First-principles data

Ti3Zn2N in P4132, (210) surface plane | r²SCAN | work function φ 3.7 eV